Simulation summary

Task: estimate the r2SCAN meta-GGA result for a Ga atom (neighbours O at 1.80, 1.80 and 1.81 Å; nearest metal Zn at 2.99 Å; 1.82 Å from the defect) at an O vacancy (charge +1; the missing O was bonded to 2 In, 1 Ga and 1 Zn; nearest metals In at 1.7 Å, Ga at 1.8 Å, Zn at 2.6 Å, In at 2.6 Å and Ga at 3.7 Å) in amorphous In-Ga-Zn oxide (In:Ga:Zn = 1:3:2) (remark: not checked against measurements; a learned potential made the glass; this method's Ga and In couplings were 30 to 70% too small in two measured radicals; the isotropic part lacks core polarization; this form is never the stable one in HSE06).
Answer: isotropic ⁶⁹Ga hyperfine coupling 202 MHz, principal ⁶⁹Ga hyperfine value (smallest in size) 169 MHz, principal ⁶⁹Ga hyperfine value (middle in size) 171 MHz and principal ⁶⁹Ga hyperfine value (largest in size) 265 MHz

Q: What does transition-state theory on r2SCAN+rVV10 give for MoF6 adsorbed on a full inhibitor layer of acetylacetone (enol) (bound by Hacac → C5H7O2* + H*; 0.7 per nm²) on OH-terminated amorphous SiO₂ (4.1 OH nm⁻²) (1.45 nm² supercell) (remark: not checked against measurements; one patch of a glass that a learned potential made; the slab has a lower form; with estimated vibrations)?
A: The Arrhenius activation energy of molecular desorption (400 °C) is 0.59 eV, the log10 of the prefactor of molecular desorption in s⁻¹ (400 °C) is 15.3, the log10 of the rate constant of molecular desorption in s⁻¹ (250 °C) is 9.6, the log10 of the rate constant of molecular desorption in s⁻¹ (400 °C) is 10.9 and the log10 of the rate constant of molecular desorption in s⁻¹ (550 °C) is 11.7.

Task: estimate the harmonic transition-state theory on RPBE//rev-vdW-DF2 result for the H-transfer step from adsorbed Ru(OH) to the Ru(10-11) surface, Ru(OH)* → RuO* + H* (remark: a much lower path may exist).
Answer: log10 of the forward rate constant in s⁻¹ (200 °C) -4.1, log10 of the forward rate constant in s⁻¹ (300 °C) -1.4, log10 of the forward rate constant in s⁻¹ (400 °C) 0.5 and log10 of the backward rate constant in s⁻¹ (300 °C, per site at unit coverages) 1.1

Q: What does PBEsol + Boltzmann transport with a constant relaxation time give for hexagonal Bi₂Tl in P6/mmm, no. 191 (r2SCAN-optimized geometry) (remark: the same calculation in r2SCAN missed its lab check on Hall coefficients for a constant mean free path; without dispersion, so weakly bound layers or chains may lie too far apart; the lattice has imaginary phonons at 295 K in one or more functionals; a component's sign depends on the scattering that is assumed)?
A: The ordinary weak-field Hall coefficient at 295 K (negative if electron-like) (field along a) is 0.199 ×10⁻¹⁰ m³/C, the ordinary weak-field Hall coefficient at 295 K (negative if electron-like) (field along c) is -1.84 ×10⁻¹⁰ m³/C and the ordinary weak-field Hall coefficient at 295 K (negative if electron-like) (averaged over directions) is -0.482 ×10⁻¹⁰ m³/C.

Q: What does r2SCAN meta-GGA give for the N_O defect in melt-quenched amorphous InGaZnO₄ (quench rate: 270 K/ps) (site: O, original neighbors: Ga 1.87 Å, Ga 1.92 Å, In 2.18 Å, Zn 2.22 Å) (remark: a learned potential made the glass; not checked against measurements, and a related check on crystals missed; one site in one model; may include the glass's own relaxation)?
A: The transition level above valence band (+1/-1) is 0.43 eV.

Task: estimate the r2SCAN on PBEsol geometries result for chemical (antisite) disorder in tetragonal Al₃Ti in I4/mmm, no. 139 (D0₂₂ structure, long-range order parameter S = 0.75, with 1 for perfect order and 0 for a random alloy).
Answer: density of states at the Fermi level 0.45 states/(eV atom) and energy above the perfect crystal 0.111 eV/atom

Q: What does r2SCAN on r2SCAN+rVV10 geometries give for intact adsorbed MoF6 on clean Co(0001) surface (adsorbate coverage of 1.19 per nm²) (remark: at best metastable, as a reacted form is lower)?
A: The work function with the adsorbate is 5.88 eV.

Task: estimate the DFT (PBEsol) result for monoclinic Hf₀.₅Zr₀.₅O₂, space group P21/c, doped with barium (9.38% of cation sites) and containing 4.69% compensating oxygen vacancies (zero external stress, random alloy modelled by one Zr₁₅Hf₁₄Ba₃O₆₁ SQS).
Answer: mean static permittivity (at fixed strain) 20.8, lowest principal static permittivity (at fixed strain) 17.5, middle principal static permittivity (at fixed strain) 22.0 and highest principal static permittivity (at fixed strain) 22.8

Q: What does HISS give for V_O with 2 added H near the a-HfO₂/a-In₃GaZn₂O₈ interface (0.5 Å from interface 1 on the amorphous In₃GaZn₂O₈ side) (remark: one site in one model; a lower structure may be missing; not checked against measurements)?
A: The binding energy (positive if bound) relative to 2 free H atoms (charge +2 before and after) is 5.79 eV.

Task: estimate the rev-vdW-DF2 result for an ordered monolayer of the sulfonic acid C18H38O3S (R-SO3H → RSO3* + H*, R = octadecyl, H* on a surface anion) on bare (-111)-oriented monoclinic ZrO₂ surface (4.51 molecules/nm², 2 per cell).
Answer: number of gauche bonds in the tails 0 per cell, mean number of bonds to the surface 1.5 per molecule and mean bond length from the molecule's O to the surface's Zr 2.21 Å

Q: What does r2SCAN+rVV10 give for the reaction MoCp2H2 → C10H11Mo* + H* (by C-H scission, with the H going to the surface's N; MoCp2H2 = bis(cyclopentadienyl)dihydridomolybdenum) on clean (100) surface of TiN (1.16 nm² supercell) (remark: this method missed its lab check on barriers; a higher saddle may lie on the way; crowded by its periodic images)?
A: The transition-state energy (relative to the separated reactants) is -0.90 eV.

Task: estimate the PBE0-D3(BJ)//ωB97X-D3(BJ) result for the gas-phase dissociative electron attachment e⁻ + FeI(CO)4 → FeI(CO)3⁻ + CO (remark: not checked against measurements; the double hybrid and the other functionals disagree; a ground state's spin is unsure).
Answer: thermochemical threshold energy at 0 K -1.60 eV

Task: estimate the PBEsol (partly with r2SCAN force constants) + T-matrix and Boltzmann transport result for a cobalt substitutional on gallium in zinc-blende AsGa in F-43m, no. 216 (RTA at 300 K, q = -1, S = 3/2, n_def = 1×10²⁰ cm⁻³, without phonon–carrier scattering) (remark: the same calculation in r2SCAN missed its lab check on dopants that give free carriers; the defect's scattering is probably a little low; leaves out scattering by the defect's spin or reorientation; the change in the bonds probably reaches beyond the atoms calculated).
Answer: phonon frequency (below which 50% of the heat is carried) 1.5 THz and phonon mean free path (below which 50% of the heat is carried) 230 nm

Task: estimate the PBEsol on rescaled r2SCAN geometries result for an unsupported (111) film with a thickness of 0.71 nm, made of cubic Ag in Fm-3m, no. 225 (3-atomic-layer film with current flowing along [1-21] at 300 K) (remark: not checked against measurements).
Answer: ballistic conductance per width (Fermi level shifted by -0.2 eV) 8.08 G₀/nm, ballistic conductance per width (Fermi level shifted by -0.1 eV) 8.23 G₀/nm, ballistic conductance per width (Fermi level shifted by +0.1 eV) 8.60 G₀/nm and ballistic conductance per width (Fermi level shifted by +0.2 eV) 8.52 G₀/nm

Task: estimate the rev-vdW-DF2 result for the transition state for diffusion of F into the stepped Mo(321) surface (1.8 F atoms/nm², between its most stable site up to 2.15 Å deep and that 2.15 to 4.3 Å deep).
Answer: height of F above the clean surface's top atoms -3.59 Å, distance from F to the nearest Mo 2.02 Å and Bader charge of F -0.83 e

Q: What does r2SCAN meta-GGA give for F-decorated O vacancy near the interface of amorphous Al₂O₃ on amorphous InGaZnO₄ (0.4 Å from interface 2 on the amorphous Al₂O₃ side) (remark: one site in one model; includes a wider rearrangement of the stack; an unsure charge correction; a lower structure may be missing; not checked against measurements)?
A: The passivation reaction energy (negative if exothermic) exchanging atoms with F2 molecules (Fermi level at mid-gap of amorphous InGaZnO4) is -3.50 eV and the passivation reaction energy (negative if exothermic) from HF, releasing 1/2 H2 (Fermi level at mid-gap of amorphous InGaZnO4) is -0.68 eV.

Q: What does harmonic transition-state theory on rev-vdW-DF2 give for RhCl(CO)₂(ads) → RhCl(CO)(ads) + CO(ads) on RhSi(011) with Si termination, MnP structure type, axes b < a < c (remark: this method missed its lab check on barriers; it probably has a faster way to split; DFT didn't follow the whole path)?
A: The log10 of the forward rate constant in s⁻¹ (200 °C) is 8.0, the log10 of the forward rate constant in s⁻¹ (300 °C) is 8.9, the log10 of the forward rate constant in s⁻¹ (400 °C) is 9.6, the log10 of the backward rate constant in s⁻¹ (300 °C, per site at unit coverages) is 9.5 and the log10 of the reaction probability per collision from the gas (300 °C) is 0.0.

Q: What does DD-r2SCAN give for interstitial Co in monoclinic HfO2 in P21/c (net spin 1 μB at charge +2 and 2 μB at charge +1) (remark: a lower electronic state was found; such values missed their lab check)?
A: The vertical emission energy if radiative (electron capture at charge +2) is 1.78 eV and the vertical photoionization energy (electron release from charge +1) is 4.44 eV.

Q: What does r2SCAN+rVV10 give for aniline adsorbed on bare AlN(10-10) (molecular adsorption, coverage 1.08 nm⁻²) (remark: not checked against measurements)?
A: The adsorption energy (negative if bound) is -2.33 eV.

Task: estimate the HSE06-D3//r2SCAN+rVV10 result for aniline adsorbed on Si(100)-(2×1), with one OH and one H on each dimer, and every OH on the same side of the row (molecular adsorption, coverage 0.85 nm⁻²) (remark: not checked against measurements).
Answer: adsorption energy (negative if bound) -0.84 eV

Task: estimate the r2SCAN meta-GGA result for an O atom (bonded to 2 Ga and 1 Zn at 1.84 to 2.00 Å) in amorphous In-Ga-Zn oxide (In:Ga:Zn = 1:3:6) (defect-free, quenched sample 4) (remark: such values missed their lab check; a learned potential made the glass; the sign means little, as η is near 1).
Answer: quadrupole coupling C_Q of ¹⁷O -5.51 MHz and field-gradient asymmetry η 0.93

Task: estimate the r2SCAN+rVV10 result for dicobalt hexacarbonyl tert-butylacetylene adsorbed on β-Si3N4(0001) with 6.0 F and 6.0 NH per nm² (molecular adsorption, coverage 0.67 nm⁻²).
Answer: net Bader charge on the adsorbate 0.02 e and vacuum level shift on adsorption 0.11 eV

Q: What does r2SCAN+rVV10 give for dicobalt hexacarbonyl tert-butylacetylene adsorbed on bare Ir(111) (molecular adsorption, coverage 0.63 nm⁻²) (remark: this method missed its lab check; at best metastable, as a reacted form is lower in r2SCAN+rVV10)?
A: The adsorption energy (negative if bound) is -1.42 eV.

Q: What does PBEsol ΔSCF on r2SCAN+rVV10 geometries give for a surface Ti atom (bonded to 8 Si, and to Cl of the adsorbate; level with the adsorbate-free surface's top heavy atom; one of 2 alike) beside intact adsorbed SiCl4 on bare C54-TiSi2(001) (coverage 0.64 per nm²) (remark: its lab check passed, but had no case like this; the thin slab distorts; the surface is metastable, as it has a lower form; its calibration, in a metal, may not carry over; at best metastable, as a reacted form is lower)?
A: The core-level Ti 2p3/2 binding energy (from the Fermi level, calibrated to one measured line) is 453.79 eV.